DFT results

Within GLLB-SC, hexagonal lithium zinc antimonide (LiZnSb) [P6_3mc, No. 186] (ε_[010] = +2.4%, uniaxial) is found to have a hole mass (harmonic mean over directions) of 0.161 m_e.

trigonal MgPb2Se2Te [P-3m1, No. 164] (ε_[0001] = +2.4%, uniaxial) was studied in vdW-DF-C09, where its hole mass (harmonic mean over directions) equals 0.226 m_e, its energy relative to the unstrained cell equals 2.644 meV/atom and its uniaxial stress, positive in tension equals 1.306 GPa.

Within r2SCAN, PbFCl-type zirconium oxysulfide (uniaxially strained by +3% along [110], zero transverse strain) is found to have a hole mass (harmonic mean over directions) of 0.503 m_e, an energy relative to the unstrained cell of 11.19 meV/atom and a uniaxial stress, positive in tension of 8.538 GPa.

Within PBE, a freestanding sheet of ordered W0.5Mo0.5S2 is found to have a hole mass (harmonic mean over directions) of 0.492 m_e.

Within PBE, cubic TiHfPb2O6 [Fm-3m, No. 225] is found to have a hole mass (harmonic mean over directions) of 0.451 m_e.

rhombohedral Cd3Mg2SeTe4 [R3m, No. 160] was studied in vdW-DF-cx, where its hole mass (harmonic mean over directions) equals 0.273 m_e.

Within rSCAN, orthorhombic yttrium oxytungstate (Y2WO6) [Cmce, No. 64] (remark: doubtful) is found to have a hole mass (harmonic mean over directions) of 1.562 m_e.

Within r2SCAN, hexagonal silica (SiO2) [P6_222, No. 180] (ε_[0001] = -0.5%, uniaxial) (remark: doubtful) is found to have a hole mass (harmonic mean over directions) of 2.861 m_e.

Within PBE, triclinic ordered Hf0.75Zr0.25O2 [P-1, No. 2] (remark: doubtful) is found to have a hole mass (harmonic mean over directions) of 1.285 m_e.

Within PBE, monoclinic ZrHfGe2O8 [P2, No. 3] (remark: doubtful) is found to have a hole mass (harmonic mean over directions) of 2.551 m_e.

Within PBE, hexagonal BSbO4 [P6_422, No. 181] (remark: doubtful) is found to have a hole mass (harmonic mean over directions) of 2.650 m_e.

rhombohedral magnesium metagermanate (MgGeO3) [R-3, No. 148] (in the unit cell of MgSiO3) was studied in PBE, where its hole mass (harmonic mean over directions) equals 1.558 m_e.

orthorhombic ordered Sn0.25Si0.75C [Amm2, No. 38] (ε_[100] = +1.6%, uniaxial) was studied in GFN1-xTB (tight binding), where its hole mass (harmonic mean over directions) equals 0.822 m_e, its energy relative to the unstrained cell equals 3.163 meV/atom and its uniaxial stress, positive in tension equals 5.406 GPa.

hexagonal ordered Ge0.5Si0.5O2 [P6_3, No. 173] (uniaxially strained by +3% along [0001], zero transverse strain) was studied in PBEsol (remark: doubtful), where its hole mass (harmonic mean over directions) equals 2.129 m_e.

CdSnO3 [C2/m] (+2% biaxial strain in the (010) plane, other dimensions held) was studied in PBEsol (remark: doubtful: the gap is so narrow that the bands may be inverted), where its hole mass (harmonic mean over directions) equals 4.164 m_e.

monoclinic Mg4SSe2Te [Pm, No. 6] was studied in PBE, where its hole mass (harmonic mean over directions) equals 0.524 m_e.

Within mBJ, t-zirconia (-3% equibiaxial strain in (100)) (remark: doubtful) is found to have a hole mass (harmonic mean over directions) of 1.605 m_e.

Within GLLB-SC, monoclinic Ga2Al2P3As [Pm, No. 6] (at 1 gigapascals) is found to have a hole mass (harmonic mean over directions) of 0.353 m_e.

w-boron nitride (ε_[1-100] = +2.4%, uniaxial) was studied in PBE, where its hole mass (harmonic mean over directions) equals 0.692 m_e, its energy relative to the unstrained cell equals 9.091 meV/atom and its uniaxial stress, positive in tension equals 20.41 GPa.

rhombohedral lithium nitrate (LiNO3) [R3m, No. 160] was studied in PBE+D3, where its hole mass (harmonic mean over directions) equals 1.937 m_e.

LaNbO4 [Cmmm] was studied in mBJ, where its hole mass (harmonic mean over directions) equals 1.488 m_e.

Within PBE+D3(BJ), Al4Se3S [P3m1] (+0.8% biaxial strain in the (0001) plane) is found to have a hole mass (harmonic mean over directions) of 0.451 m_e, an energy relative to the unstrained cell of 0.915 meV/atom and a mean in-plane stress, positive in tension of 0.912 GPa.

monoclinic ordered Al1.5Ga0.5O3 [Cm, No. 8] was studied in LDA, where its hole mass (harmonic mean over directions) equals 3.726 m_e.

trigonal Zn2Cd3MgS6 [P3m1, No. 156] was studied in PBE, where its hole mass (harmonic mean over directions) equals 0.486 m_e.

orthorhombic ordered Mg0.4Zn0.6O [Imm2, No. 44] (ε_[100] = +2%, uniaxial) was studied in PBEsol, where its hole mass (harmonic mean over directions) equals 1.380 m_e, its energy relative to the unstrained cell equals 1.584 meV/atom and its uniaxial stress, positive in tension equals 2.179 GPa.

Within BLYP, trigonal ordered Sc0.5In0.5N [P3m1, No. 156] is found to have a hole mass (harmonic mean over directions) of 0.508 m_e.

Within PBEsol, trigonal Cd4Mg2S3Se3 [P3m1, No. 156] (at 8 gigapascals) is found to have a hole mass (harmonic mean over directions) of 0.386 m_e.

alpha-mercurous molybdate was studied in rev-vdW-DF2, where its hole mass (harmonic mean over directions) equals 0.553 m_e.

Within PBEsol, zinc-blende Si0.5Ge0.5 [F-43m, No. 216] is found to have a hole mass (harmonic mean over directions) of 0.146 m_e.

Ag2VNbO6 [R3] was studied in optB88-vdW (remark: doubtful), where its hole mass (harmonic mean over directions) equals 2.367 m_e.

Within PBEsol+D3, defect chalcopyrite cadmium thioaluminate [I-4, No. 82] (-1.2% equibiaxial strain in (110)) (remark: doubtful) is found to have a hole mass (harmonic mean over directions) of 1.391 m_e.

Within r2SCAN, cubic AlCa2AsO6 [Fm-3m, No. 225] (at 6 gigapascals) (remark: doubtful) is found to have a hole mass (harmonic mean over directions) of 0.930 m_e.